With r²SCAN+U+rVV10, we obtain for FeTaNb2O6F6 [R-3] an E_f of -3.04 eV/atom.

Calculations on AlGe2Mn2 [Cmmm, #65] with r²SCAN yield an average volume per atom of 16.9 Å^3/atom.